According to rMS-RPBEl, the (110) face of tetragonal Zr₂NbIn in P4/mmm (film 9.9 angstroms in thickness) has a work function of 4.14 eV. At the DFT-r2SCAN level, a neutral vacant silver site (6-fold site) in triclinic CsAg₃Br₆ in P1 (30-site supercell, all Δμ = 0 relative to the elemental phases) shows a formation energy of 1.56 eV. According to DD-r2SCANH, the neutral oxygen self-interstitial in rhombohedral Zn₂CrAl₃O₈ in R-3m (periodic cell with 28 atoms) has a calculated widest gap near the Fermi level of 6.401 eV, a calculated gap between filled and empty levels of 6.401 eV, a net spin moment of the cell of 6 μB and a largest spin moment on one atom of 2.578 μB. At the DFT-PBEsol level, the (010) face of orthorhombic Sr₃SSe₂ in Immm (film 12.3 angstroms in thickness) shows an electron affinity of 2.38 eV. According to r2SCAN+rVV10, the (110) face of cubic Mg₂ScPd in F-43m (film 7.1 angstroms in thickness) (remark: doubtful: it includes the strain energy of another functional's geometry) has a surface energy of 1.16 J/m². At the mBEEF level, hexagonal Mg₁₅Sb in P-6m2 shows a density of states within about 0.4 eV of the Fermi level of 0.370 states/eV per atom. At the DFT (LDA) level, the (100) face of monoclinic AgSbSe₃ in C2/m (film 13.6 angstroms in thickness) shows a work function of 5.51 eV. According to r2SCAN+D3(BJ), a neutral copper-on-zinc antisite defect in tetragonal Cu₂ZnI₄ in P-42m (28-site supercell, all Δμ = 0 relative to the elemental phases) (remark: doubtful: it includes the strain energy of another functional's geometry) has a formation energy of 1.28 eV. At the PET-OMat-S (machine-learned potential) level, the (10-11) face of trigonal CaIr₂O₆ in P-31m (film 9.9 angstroms in thickness) shows a surface energy of 0.81 J/m². According to HSE12, a film with its surfaces parallel to the (10-10) planes of Na₃Ba₃AsSb₂ (around 7 Å in thickness, indices relative to the ordered structure's axes, outermost Ba exchanged for Ca) has a calculated smallest direct gap of 0.786 eV. At the r2SCAN+SOC level, a ruthenium atom occupying a hafnium lattice site in rock-salt HfC (1 out of 16) shows a density of states within about 0.4 eV of the Fermi level of 0.280 states/eV per atom. According to HSE06+D3(BJ), S substituting for Cl (3-fold site) in NaAgCl6 in P-1 (1 in 24) has a calculated gap between filled and empty levels of 1.687 eV, a net spin moment of the cell of 1 μB and a largest spin moment on one atom of 0.634 μB.